First-principles data

With DFT-HSE06, we obtain for γ-PbGe4O9 a computed band gap of 5.30 eV.
With DFT-r2SCAN, we obtain for the vanadium nickel selenide VNi3Se4 in P-42m, #111 (+2% biaxial strain in the (001) plane) a density of states within about 0.2 eV of the Fermi level of 1.039 states/eV per atom, an energy relative to the unstrained cell of 3.578 meV/atom and a mean in-plane stress, positive in tension of 1.456 GPa.
Calculations on tetragonal PbTiO3 in P4mm (+1.5% shear strain between [110] and [001]) with DFT-PBEsol (remark: doubtful: it relaxed to a cell whose proportions differ from the given one's by over 8%) yield a computed smallest direct gap of 2.370 eV.
With DFT-r2SCAN, we obtain for InAl5As3Sb3 in P3m1, #156 a transverse speed of sound in a polycrystal of 2.853 km/s and an elastic Debye temperature of 314.5 K.
Calculations on the sodium tantalum fluoride Na3TaF8 in C2/c, #15 with G0W0+BSE yield a binding energy of the lowest direct exciton of 3.421 eV, an energy of the lowest bright exciton of 6.970 eV and a refractive index at 589 nm with excitons of 1.470.
With rev-vdW-DF2, we obtain for W2Mo2Se3Te5 in P3m1, #156 (-1.5% biaxial strain in the (0001) plane) an electron effective mass of 0.47 electron masses.
Calculations on the zirconium palladium nickel silicide Zr2PdNiSi4 in Pm, #6 with optB88-vdW (remark: doubtful: it includes the strain energy of another functional's geometry) yield a formation energy of -0.38 eV per atom.
Calculations on SrCaNI in P-3m1, #164 with DFT-PBEsol (remark: doubtful) yield a hole mass (harmonic mean over directions) of 3.941 m_e.
With DFT-HSE06, we obtain for Cu2NiSn in P4/nmm (on the lattice of Ag2NiSn) (remark: doubtful: it relaxed to a cell whose proportions differ from the given one's by over 8%) a computed band gap of 0.00 eV.
Calculations on CdZn7S7Se in P3m1, #156 with PBEsol+D3(BJ) yield a volume of 19.6 Å³ per atom.
Calculations on Cs3Rb2AuSbAs in R3m with DFT-r2SCAN yield a volume of 40.9 Å³ per atom.
With MACE-MPA-0 (machine-learned potential), we obtain for the strontium tantalum oxide Sr2TaO4 in I4/mmm, #139 an elastic constant C44 of 43.87 GPa, a Poisson's ratio (Hill average) of 0.315, a longitudinal speed of sound in a polycrystal of 5.439 km/s, a transverse speed of sound in a polycrystal of 2.827 km/s and an elastic Debye temperature of 383.6 K.
Calculations on Cs2LiOsC6N6 in Fm-3m with PBEsol+SOC (remark: doubtful: the run may have ended in a false, metastable or unconverged electronic or spin state) yield a largest spin moment on one atom of 0.250 μB and a largest orbital moment on one atom, in size of 0.218 μB.
Calculations on Cd2ZnC10N4O8H14Cl4 in P-1, #2 with DFT-HSE06 yield a computed smallest direct gap of 4.179 eV, a shear modulus (Hill average) of 7.62 GPa, a Young's modulus (Hill average) of 19.85 GPa, a Poisson's ratio (Hill average) of 0.303, a longitudinal speed of sound in a polycrystal of 3.469 km/s and a transverse speed of sound in a polycrystal of 1.844 km/s.
Calculations on α-NiMoO4 in C2/m, #12 (+2.4% biaxial strain in the (100) plane) with optB88-vdW yield a magnetic moment of 0.33 μB per atom.
Calculations on intermetallic Hf2NiRh in P4/mmm, #123 with RPA@r²SCAN yield a formation energy of -0.61 eV per atom.
Calculations on α-quartz SiO2 in P3_221, #154 (+1.2% shear strain between [11-20] and [0001]) with Vashishta (force field) yield an energy relative to the unstrained cell of 0.182 meV/atom and a shear stress of 0.377 GPa.
Calculations on the platinum nitride PtN2 in Pa-3, #205 (+1.5% uniaxial strain along [001], other dimensions held) with DFT-r2SCAN (remark: doubtful) yield a hole mass (harmonic mean over directions) of 0.248 m_e.
Calculations on Ca2RuPtO6 in C2/m with DFT (LDA) yield a magnetic moment of 0.14 μB per atom.
Calculations on the thallium indium fluoride TlInF6 in R-3, #148 with DFT-r2SCAN yield a density of 5.993 g/cm³, a mean distance to the nearest neighbour of 2.095 Å, a lattice constant a of 5.241 Å, a lattice constant c of 15.14 Å and a mean distance from the In site to its 6 nearest neighbours of 2.084 Å.
With DFT-HSE06, we obtain for La12PdAuIn4 in P-62m a volume of 32.4 Å³ per atom.
With DFT-r2SCAN, we obtain for BaCu4As2 in R-3m (+1.6% biaxial strain in the (0001) plane) a density of states within about 0.2 eV of the Fermi level of 0.181 states/eV per atom, an energy relative to the unstrained cell of 4.845 meV/atom and a mean in-plane stress, positive in tension of 2.869 GPa.
With DFT-r2SCAN, we obtain for the niobium molybdenum silicide NbMoSi in Pnma, #62 (at 5 GPa) a longest distance from Mo to its first shell of neighbours of 3.006 Å and a change in volume of -2.105 %.
Calculations on the barium nickel palladium phosphide BaNiPdP4 in I-4m2, #119 (-1% uniaxial strain along [100]) with SevenNet-l3i5 (machine-learned potential) yield a volume of 18.7 Å³ per atom.
Calculations on Cu4InGaAl2S8 in Amm2, #38 (+1% uniaxial strain along [100]) with DFT-r2SCAN yield an electron effective mass of 0.22 electron masses.
Calculations on InGa3Al2As2Sb4 in P1, #1 (+1% uniaxial strain along [010]) with DFT-HSE06 yield a lattice constant a of 7.419 Å, a lattice constant b of 7.494 Å, a lattice constant c of 7.413 Å, a density of 5.013 g/cm³, a mean distance to the nearest neighbour of 2.550 Å and a shortest distance from Ga to its first shell of neighbours of 2.467 Å.
With DFT-HSE06, we obtain for Li2CdSiS2Te2 in C2, #5 a formation energy of -0.84 eV per atom.
Calculations on In3Al2GaN5As in Cm with DFT-r2SCAN yield a volume of 14.7 Å³ per atom.
With WC, we obtain for intermetallic Ti5Sn3 in P6_3/mcm, #193 a density of states within about 0.4 eV of the Fermi level of 0.965 states/eV per atom.
With DFT-r2SCAN, we obtain for the hafnium cobalt telluride Hf6CoTe2 in P-62m, #189 (on the lattice of Hf6CoSe2) a mean distance to the nearest neighbour of 2.700 Å and a mean distance from the Te site to its 9 nearest neighbours of 2.872 Å.
Calculations on the strontium copper oxide SrCu2O3 in Pmmn, #59 with MACE-MPA-0 (machine-learned potential) yield a volume of 13.7 Å³ per atom.
Calculations on Rb2CdGeSe4 in C2, #5 with vdW-DF3-opt1 (remark: doubtful: it includes the strain energy of another functional's geometry) yield an energy relative to the I-4 order with 100% unlike pairs of 41.05 meV/atom.